Calculated properties

| Formula | Case | Functional | Remark | Average bond length for the stretching mode [Å] |
|---|---|---|---|---|
| otherwise H-terminated Si(110) | band of the Si-H stretch of SiH bonded to three Si (2 modes per cell) at the reacting site before the step SiH2Cl2(g) → SiHCl2* + H* (at two bonded surface atoms (bare Si and bare Si)), 1.3 nm² per periodic cell | PBEsol | - | 1.510 |
| α-cristobalite SiO2(101) with a single-silanol density of 4.9 nm⁻² | band of the O-H stretch of weakly hydrogen-bonded OH bonded to Si (2 modes per cell) at the reacting site after the step O-H* + SiPh(OMe)3 → O-SiPh(OMe)2* + MeOH, 1.6 nm² per periodic cell | rev-vdW-DF2 | the product may have lower forms | 0.978 |
| β-Si3N4(0001) (NH2: 6.0 nm⁻², NH: 6.0 nm⁻²) | band of the antisymmetric C-H stretch of CH3 bonded to N (2 modes per cell) at the reacting site after the step N-H* + SiMe2(NMe2)2 → N-SiMe2(NMe2)* + HNMe2, 1.5 nm² per periodic cell | rev-vdW-DF2 | the product may have lower forms | 1.100 |